DFT results

Formula & Space group & Case & Method & Remark & Energy of substitution [eV] \\
\hline
TaMo$_3$Ge$_4$Si$_4$ & Pm, monoclinic & arsenic at the silicon position (next to 3 Ge, 3 Mo, 2 Si and 2 Ta), 1 out of 8 & BLYP & doubtful: it includes the strain energy of another functional's geometry & 0.04 \\